Calculated properties

formula & space group & theory & result & experiment \\
\hline
La12Co6Ge & Im-3 & r2SCAN & volumetric mass density 6.71 g cm⁻³; formation energy with respect to competing phases 93 meV/atom; cohesion energy 4.26 eV atom⁻¹; electronic density of states at the Fermi level N(EF) 0.64 per eV per atom & - \\
C15 GdFe2 & Fd-3m & r2SCAN & volumetric mass density 8.88 g cm⁻³; formation energy with respect to competing phases 8 meV/atom; cohesion energy 4.45 eV atom⁻¹; electronic density of states at the Fermi level N(EF) 0.85 per eV per atom & - \\
Cu4MnS4 & I-42m & r2SCAN & volumetric mass density 4.79 g cm⁻³; formation energy with respect to competing phases 16 meV/atom; cohesion energy 3.85 eV atom⁻¹; electronic density of states at the Fermi level N(EF) 0.37 per eV per atom & - \\
Sb2O3 & Fd-3m & r2SCAN & volumetric mass density 5.37 g cm⁻³; formation energy with respect to competing phases -57 meV/atom; cohesion energy 4.13 eV atom⁻¹ & density = 5.5 g/cm³ (senarmontite, 298 K); Sb2O3 (phase not stated): cohesive energy = 4.0547 eV per atom (0 K) \\
KCu4Se3 & P4/mmm & r2SCAN & volumetric mass density 5.65 g cm⁻³; formation energy with respect to competing phases 13 meV/atom; electronic density of states at the Fermi level N(EF) 0.38 per eV per atom & - \\
Rb2Te2 & Pbam & r2SCAN+rVV10 & volumetric mass density 4.58 g cm⁻³; formation energy with respect to competing phases -26 meV/atom; cohesion energy 2.70 eV atom⁻¹ & - \\
BaZr(BO3)2 & R-3 & r2SCAN+rVV10 & volumetric mass density 4.44 g cm⁻³; formation energy with respect to competing phases -9 meV/atom; cohesion energy 7.01 eV atom⁻¹ & - \\
Cs2K(CO3)F & C2 & r2SCAN & volumetric mass density 3.91 g cm⁻³; formation energy with respect to competing phases 24 meV/atom; cohesion energy 4.52 eV atom⁻¹ & - \\
zircon (ZrSiO4) & - & r2SCAN & volumetric mass density 4.63 g cm⁻³; formation energy with respect to competing phases -40 meV/atom; cohesion energy 7.04 eV atom⁻¹ & density = 4.56 g/cm³ (zircon, theoretical density) \\
palmierite-type Ba3Nb2O8 & R-3m & r2SCAN & volumetric mass density 5.32 g cm⁻³; formation energy with respect to competing phases 24 meV/atom; cohesion energy 6.37 eV atom⁻¹ & - \\
SbSiSe3 & R-3 & r2SCAN+rVV10 & volumetric mass density 4.86 g cm⁻³; formation energy with respect to competing phases 24 meV/atom; cohesion energy 3.52 eV atom⁻¹ & - \\
Li3Mg5GeSb3 & R3m & r2SCAN & volumetric mass density 3.41 g cm⁻³; formation energy with respect to competing phases 15 meV/atom; cohesion energy 2.67 eV atom⁻¹ & - \\
Ag2MoO4 & Fd-3m & r2SCAN & volumetric mass density 6.20 g cm⁻³; formation energy with respect to competing phases -24 meV/atom; cohesion energy 4.54 eV atom⁻¹ & density = 6.18 g/cm³ \\
K2AlH5 & P4/mmm & r2SCAN & volumetric mass density 1.49 g cm⁻³; formation energy with respect to competing phases -18 meV/atom; cohesion energy 2.44 eV atom⁻¹ & - \\
Ti3TaIn2C2 & P3m1 & r2SCAN & volumetric mass density 7.96 g cm⁻³; formation energy with respect to competing phases 2 meV/atom; cohesion energy 5.99 eV atom⁻¹; electronic density of states at the Fermi level N(EF) 0.34 per eV per atom & - \\
Bi4V2O11 & P2_1/c & r2SCAN+U & volumetric mass density 7.53 g cm⁻³; formation energy with respect to competing phases -4 meV/atom & - \\